{"formula": "H-terminated 4H-SiC(0001) (one H per top Si) with 6.1 H per nm² replaced by I", "case": "removal of one surface atom as SiI4(g), lateral cell area of 0.98 nm²", "xc": "r2SCAN+rVV10", "remark": "not checked against measurements; an upper bound; on the hexagonally stacked one of this polytype's two terraces", "ΔE_removal at the most favorable site found, with any ligands drawn from the surface [eV]": 7.44}
{"formula": "atomic N adsorbed on bare tetragonal W2N(001), of the β-Mo2N type", "case": "0.68/nm² coverage", "xc": "r2SCAN+rVV10", "remark": "this method missed its lab check; the surface is metastable, as it has a lower form", "adsorption energy (negative if bound) [eV]": -5.86, "adsorption energy with respect to 1/2 N₂(g) [eV]": -1.07}
{"formula": "Ge", "sg": "Fd3̄m, cubic", "case": "ordered alloy with Zn on 1 of 16 Ge sites, charge-neutral Ge₁₅Zn cell with F4̄3m symmetry, sheared on the (111) plane in the [112̄] direction, remaining stresses relaxed to zero", "xc": "RPBE", "remark": "not checked against measurements; earlier instabilities weren't tested", "τ_ideal (true shear stress, first peak) [GPa]": 4.47, "engineering shear strain at peak shear stress [%]": 28, "Δτ_ideal/τ_ideal(pure host) [%]": -9.5}
{"formula": "the aqueous cleavage of the Si-O bond of Si(OH)2F-OSi(OH)3 (a cluster model of SiO2) by water", "case": "4 further explicit waters, in pure water, an alternative to the lowest path found, associative path", "xc": "PBE0-D3(BJ)/SMD//B3LYP-D4", "remark": "this method missed its lab check", "largest free energy barrier at 25 °C measured from the reactants or any preceding minimum [kJ mol⁻¹]": 57.7}
{"formula": "amorphous In-Ga-Zn-O (In:Ga:Zn = 5:1:6)", "case": "O atom (bonded to 1 In and 3 Zn; 3.29 Å from the defect) at interstitial H (charge -1; as a hydroxyl; nearest metals In at 2.6 Å, In at 2.6 Å, In at 2.6 Å, Ga at 2.7 Å and Zn at 2.9 Å)", "xc": "HSE06 on r2SCAN geometries", "remark": "such values missed their lab check; a learned potential made the glass; it may ionize in a larger cell; metals trap two of the electrons, and in HSE06 such forms are almost never as stable as charge +1; includes a lasting rearrangement of the glass", "electric quadrupole coupling constant C_Q of the O-17 nucleus [MHz]": 2.28}
{"formula": "hexagonal La₂O₃", "case": "Zn_La defect, charge 0, spin 1/2, about Cs symmetry, nucleus: La with 7 O at 2.31 to 2.70 Å, 2.7 Å from the atom with the most spin", "xc": "PBEsol on HSE06 geometries", "remark": "a lower, rearranged state exists", "Voronoi atomic spin population ρ [electrons]": 0.009}
{"formula": "normal-density amorphous SiO₂ prepared by bond switching with a single Ag interstitial", "case": "q = +1 e, averaged over the simulation cells", "xc": "r2SCAN meta-GGA", "remark": "the glass is a bond-switching model", "Bader charge of Ag at the highest-energy point of the migration path [e]": 0.79, "net spin moment at the migration saddle point [Bohr magnetons]": 0.0, "minimum Ag–neighbour separation at the saddle point of the migration path [angstrom]": 2.37, "distortion energy of the amorphous matrix at the saddle point for migration [eV]": 0.36}
{"formula": "Co(0001) (clean surface)", "case": "surface Co atom (bonded to 9 Co, and to 2 C of the adsorbate; 0.1 Å above the adsorbate-free surface's top heavy atom; one of 2 alike) beside intact adsorbed PhSH, adsorption density 1.19 nm⁻²", "xc": "r2SCAN+rVV10", "remark": "at best metastable, as a reacted form is lower", "d_min(Co–Co) [angstrom]": 2.42, "longest Co-Co bond distance [angstrom]": 2.58, "shortest Co–C_ads bond distance [angstrom]": 2.03, "Co-C bond length to adsorbate (max) [angstrom]": 2.37}
{"formula": "the gas-phase ligand exchange PtF6 + SiH3N(CH3)2 → Pt(N(CH3)2)F5 + SiH3F", "xc": "ωB97X-D3(BJ)", "remark": "spin-contaminated; a species has a lower, rearranged form", "Pt-N distance (new bond, first product) [angstrom]": 1.91, "Pt-N Mayer BO (bond formed, product 1)": 0.96, "first product's Hirshfeld charge on platinum [e]": 0.86}
{"formula": "the reaction MoF6(g) + 21/2 SiH2Cl2(g) → MoSi2(s) + 3/2 SiF4(g) + 7 SiHCl3(g) + 7 H2(g)", "xc": "ωB97M(2) with measured sublimation enthalpies and rev-vdW-DF2's formation energy of the solid", "remark": "the same calculation in ωB97M-V missed its lab check", "enthalpy of reaction at 298 K [eV]": -10.29}
{"formula": "wurtzite gallium nitride", "sg": "#186", "case": "technetium at the gallium position, charge +2, spin 1, about C3v symmetry, nucleus: Ga with 4 N at 1.94 to 1.95 Å, 5.24 Å from the atom with the most spin", "xc": "PBEsol on HSE06 geometries", "⁶⁹Ga quadrupole coupling constant [MHz]": -1.80, "Voronoi atomic spin population ρ [electrons]": 0.000}
{"formula": "yttrium and tungsten co-doped Hf₀.₅Zr₀.₅O₂, monoclinic P21/c polymorph, 12.5% and 6.25% of cation sites respectively", "case": "fully relaxed, single Hf₁₃Zr₁₃Y₄W₂O₆₄ SQS", "xc": "DFT-LDA", "remark": "not checked against measurements", "total energy difference with respect to the polar Pca2_1 polymorph [meV per formula unit]": -38.3}
{"formula": "RhCl₃ + (CH₃)₃CNH₂ → Rh((CH₃)₃CNH)Cl₂ + HCl (protonolysis, gas phase)", "xc": "transition-state theory with Eckart tunneling on ωB97M-V//ωB97X-D3(BJ)", "remark": "this method missed its lab check on rates; a ground state's spin is unsure; needs a change of spin, so may be far slower; overstated, as the saddle lies below the reactants; the pair may be trapped as a complex", "log10 per-collision reaction probability (singlet PES, HPL, 100 °C)": -2.0, "log10 per-collision reaction probability (singlet PES, HPL, 200 °C)": -2.8, "log10 per-collision reaction probability (singlet PES, HPL, 300 °C)": -3.4, "log10 per-collision reaction probability (singlet PES, HPL, 400 °C)": -3.7}
{"formula": "non-crystalline Al₂O₃ layer over a non-crystalline InGaZnO₄ underlayer", "case": "O atom (bonded to 1 Al at 1.79 Å, 1 Ga at 1.90 Å and 1 Zn at 1.97 Å; 4.3 Å from the defect's centre; 1.8 Å into the amorphous InGaZnO4 from the interface) at an O vacancy with added 2 Cl (charge 0; 0.4 Å into the amorphous InGaZnO4 from the interface) in a stack", "xc": "HSE06 ΔSCF", "remark": "atoms' shifts narrowly missed their lab check; one small model of the interface; includes a wider rearrangement of the stack", "O 1s BE shift vs. the same atom without the defect [eV]": 1.03}
{"formula": "oxygen interstitial (O_i) in the vicinity of the SiO₂–4H-SiC(112̄0) interface", "case": "host a-SiO₂, depth from interface 1: 0.6 Å, bonded neighbors: 2 Si at q = +2, 2 Si at q = -2", "xc": "HISS", "remark": "one site in one model; its rebonding leaves an atom further out short of a bond; the defect moves or rebonds away from this site; its depth differs with its charge; the same calculation in HSE06 missed its lab check", "Hubbard U of the defect level, U_eff, with q = 0 as the middle charge state [eV]": 1.93}
{"formula": "clausthalite (PbSe)", "case": "P_Pb defect", "xc": "r2SCAN+rVV10", "Bader charge on P for defect charge state q = +1 [e]": 0.44}
{"formula": "diffusion of subsurface H toward the Si-terminated Mo₃Si(110) surface", "case": "re-emergence of the weakest-bound H (10.3 nm⁻², 7/cell) from the most stable site up to 2.15 Å under the surface to the most stable surface site, other adatoms remaining on top, no tunneling", "xc": "BEEF-vdW + harmonic transition-state theory on rescaled rev-vdW-DF2 geometries and vibrations", "remark": "not checked against measurements; a lower route may have been missed", "log10 of the rate coefficient in 1/s at 200 °C": 9.6, "log10 of the rate coefficient in 1/s at 300 °C": 10.3, "log10 of the rate coefficient in 1/s at 400 °C": 10.7}
{"formula": "monoclinic HfO2", "sg": "P21/c", "case": "Ca on Hf's site next to interstitial Li, charge 0, spin 1/2, about C1 symmetry, nucleus: Li with 4 O at 1.88 to 1.99 Å, 1 Ca at 2.34 Å and 1 Hf at 2.61 Å, part of the defect, 3.93 Å from the atom with the most spin", "xc": "r2SCAN on HSE06 geometries", "remark": "this charge is never the stable one", "⁷Li isotropic hyperfine coupling constant [MHz]": -0.17, "⁷Li dipolar hyperfine coupling T (A∥ = a_iso + 2T) [MHz]": 0.34, "e²qQ/h for ⁷Li [MHz]": -0.46, "Voronoi atomic spin population ρ [electrons]": 0.000}
{"formula": "(101) face of α-cristobalite (SiO₂) bearing 4.9 single silanols (≡Si–OH) per square nanometre", "case": "reaction O-SiH2(NEt2)* + H2O → O-SiH(NEt2)(OH)* + H2 (co-reactant's ligand exchange; following O-H* + SiH2(NEt2)2 → O-SiH2(NEt2)* + HNEt2; the grafted Si is bonded to one O of the surface), periodic cell with a 1.63 nm² cross section", "xc": "HSE06-D3(BJ)//r2SCAN+rVV10 with a CCSD(T) cluster correction", "remark": "not checked against measurements; includes a rearrangement after desorption", "desorption energy E_des of the gaseous product [eV]": -0.44}
{"formula": "a-Si₃N₄ surface at coverages of 4.3 nm⁻² for NH₂ and 4.3 nm⁻² for NH", "case": "etch step (*N)2(*NH)SiF + HF(g) + NH3(g) → (*N)(*NH)SiF2 + *NH + NH3(g) (HF breaking the Si-N back bond (to *N), with NH3 as the proton's relay), Si site with initial bond lengths Si-F 1.61 Å and Si-N 1.70, 1.78, 1.82 Å, breaking the 1.78 Å bond, 1.16 nm² cell", "xc": "rev-vdW-DF2//r2SCAN+rVV10", "remark": "not checked against measurements; its edge-sharing tetrahedra may be unusually reactive; one patch of a glass that a learned potential made; one site of one small amorphous model; other bonds change too; the surface is metastable, as it has a lower form", "E(separated products) − E(separated reactants) [eV]": -1.10, "ΔE_rxn from isolated reactants to adsorbed products (before desorption) [eV]": -1.32}
{"formula": "amorphous In-Ga mixed oxide with a molar In-to-Ga ratio of 3:1", "case": "Ga atom (bonded to 4 O; 3.69 Å from the defect) at interstitial H (charge -1; as H on metal; nearest metals In at 1.7 Å, In at 2.1 Å, In at 2.9 Å, Ga at 3.0 Å and In at 3.6 Å)", "xc": "r2SCAN meta-GGA", "remark": "not checked against measurements; a learned potential made the glass; usually not the lowest form at this charge; includes a lasting rearrangement of the glass; without the cell's charged background, about 0.2 eV higher per unit of positive charge; with the core hole its sign may differ", "initial-state Ga 1s core-level shift (CLS) from the mean Ga binding energy in the defect-free film [eV]": -0.11, "initial-state ΔBE(Ga 1s) vs. the same atom without the defect [eV]": 0.07}
{"formula": "amorphous Ga-Zn mixed oxide with a molar Ga-to-Zn ratio of 5:1", "case": "Ga atom (bonded to 4 O; 3.52 Å from the defect) at an O vacancy (charge +2; the missing O was bonded to 3 Ga and 1 Zn; nearest metals Zn at 2.3 Å, Ga at 2.4 Å, Ga at 2.5 Å, Ga at 2.6 Å and Ga at 3.2 Å)", "xc": "r2SCAN meta-GGA", "remark": "not checked against measurements; a learned potential made the glass; includes a lasting rearrangement of the glass; without the cell's charged background, about 0.2 eV higher per unit of positive charge; with the core hole its sign may differ", "initial-state Ga 1s core-level shift (CLS) from the mean Ga binding energy in the defect-free film [eV]": -0.40, "initial-state ΔBE(Ga 1s) vs. the same atom without the defect [eV]": 0.21}
{"formula": "adsorbate-free CoSi₂(111) cut to expose an intact Si-Co-Si sandwich layer", "case": "surface Si atom (bonded to 3 Co and 2 Si, and to N of the adsorbate; 0.1 Å above the adsorbate-free surface's top heavy atom; one of 3 alike) beside intact adsorbed HfCp(NMe2)3, adsorption density 0.91 nm⁻²", "xc": "r2SCAN ΔSCF on r2SCAN+rVV10 geometries", "remark": "its lab check passed, but had no case like this; partly dissociated, with a bond stretched by over 18%", "Si 2p3/2 BE (vs. E_F, one-point calibration to experiment) [eV]": 99.39, "Si 2p3/2 relative binding energy (substrate line set to zero) [eV]": 0.00, "Si 2p3/2 CLS in the initial-state approximation, relative to the substrate peak [eV]": -0.08, "Si 2p3/2 core-level shift from the substrate line (final-state part only) [eV]": 0.08}
{"formula": "a shorted capacitor of tetragonal (P4mm) BaTiO3 (001) on SrO-ended SrRuO3(001) and under TiN(001)", "case": "17 cation planes thick, ending in TiO2, cubic perovskite SrRuO3 and rock-salt TiN strained to fit the film, abrupt single-domain model, polarized away from the top interface", "xc": "TASK on r2SCAN+rVV10 geometries", "remark": "the same calculation in HSE06 missed its lab check; the top electrode is strained by up to 6.1%; sensitive to the k-mesh; sensitive to spin; a band edge is near the Fermi level in r2SCAN+rVV10, so carriers may spill into the film; electrons in the film probably pin an interface's barrier", "E_C − E_F at the interface that the polarisation points away from [eV]": 0.14, "electron Schottky barrier height with polarization pointing toward the interface [eV]": 0.18, "Φ_p (P pointing away from the interface) [eV]": 2.49, "hole Schottky barrier height with polarization pointing toward the interface [eV]": 2.45}
{"formula": "gaseous Si(allyl)(OMe)3", "case": "name: (allyl)trimethoxysilane", "xc": "G0W0@ωB97X-D3(BJ)//ωB97X-D3(BJ)", "remark": "not checked against measurements", "binding energy of occupied level 18 counted down from the HOMO, degenerate levels counted once [eV]": 22.3, "binding energy of occupied level 19 counted down from the HOMO, degenerate levels counted once [eV]": 22.8, "binding energy of occupied level 20 counted down from the HOMO, degenerate levels counted once [eV]": 24.9, "binding energy of occupied level 21 counted down from the HOMO, degenerate levels counted once [eV]": 30.9, "binding energy of occupied level 22 counted down from the HOMO, degenerate levels counted once [eV]": 31.7}
{"formula": "aqueous F⁻ etching step breaking the Si-O bond of Si(C₂H₅)(CH₃)₂-OSiH₃ (silylated oxide or low-k film cluster model)", "case": "associative pathway, 3 additional explicit waters, etchant concentration 1 mol/L", "xc": "B3LYP-D4/C-PCM", "remark": "this method missed its lab check", "increase in Gibbs energy at 25 °C across the pair of points setting the barrier in ωB97M-V [kJ mol⁻¹]": 102.0}
{"formula": "antipolar orthorhombic (Pbca) HfO2 with Ba on 3.12% of the cation sites and W on 3.12% of the cation sites", "case": "stress-free, one quasi-random Hf30BaWO64 cell", "xc": "DFT-LDA", "remark": "not checked against measurements", "total energy difference with respect to the polar Pca2_1 polymorph [meV per formula unit]": -23.3}
{"formula": "subsurface interstitial C under the Ti(0001) surface", "case": "1.9 C atoms/nm², most stable site 2.15 to 4.3 Å deep", "xc": "rev-vdW-DF2", "remark": "this method missed its lab check on pure metals; magnetic, but relaxed without spin", "ΔE_abs of C vs. gas-phase CH₄ − 2 H₂ (negative = exothermic) [eV]": -0.75, "ΔE relative to on-surface C [eV]": -1.14}
{"formula": "Mo(110) (clean surface)", "case": "surface Mo atom (bonded to H and 10 Mo; level with the adsorbate-free surface's top heavy atom; one of 2 alike) beside reacted SiH3 (split into SiH (on Mo) and 2 × H (on Mo)), adsorption density 0.89 nm⁻²", "xc": "r2SCAN ΔSCF on r2SCAN+rVV10 geometries", "remark": "its lab check passed, but had no case like this; other products may be lower", "Mo 3d5/2 BE (vs. E_F, one-point calibration to experiment) [eV]": 227.73, "Mo 3d5/2 relative binding energy (substrate line set to zero) [eV]": -0.17, "Mo 3d5/2 CLS in the initial-state approximation, relative to the substrate peak [eV]": -0.08, "Mo 3d5/2 core-level shift from the substrate line (final-state part only) [eV]": -0.09}
{"formula": "uncovered Pt(111) surface", "case": "reaction Ni(CO)4 → Ni(CO)3* + CO* (dissociative adsorption), 1.07 nm² slab cell", "xc": "r2SCAN+rVV10", "remark": "its electronic state is in doubt", "R(Ni-C) in the transition-state geometry, bond broken [angstrom]": 2.36, "lower bound on ν_imag at the transition state [1/cm]": 97}
{"formula": "hexagonal Ru", "sg": "P6₃/mmc, hexagonal", "case": "Ta-N pair (Ta on Ru's site and interstitial N), 96 atoms in the defect-free supercell", "xc": "PBEsol on rescaled r2SCAN geometries", "remark": "not checked against measurements; only an order of magnitude, with no vibrational entropy", "common logarithm of the equilibrium pair formation constant at 100 °C (pairs over the product of unbound solutes, each normalised per host atom, at infinite dilution)": 8.4, "common logarithm of the equilibrium pair formation constant at 400 °C (pairs over the product of unbound solutes, each normalised per host atom, at infinite dilution)": 5.0}
{"formula": "gaseous TaH2F3", "case": "name: trifluorodihydridotantalum", "xc": "binary-encounter-Bethe (BEB) theory on G0W0 levels//ωB97X-D3(BJ)", "remark": "not checked against measurements", "total EI cross section (12 eV) [Å²]": 0.00211, "total EI cross section (15 eV) [Å²]": 0.377, "total EI cross section (20 eV) [Å²]": 1.88, "total EI cross section (30 eV) [Å²]": 4.54, "total EI cross section (50 eV) [Å²]": 7.03, "total EI cross section (70 eV) [Å²]": 8.01}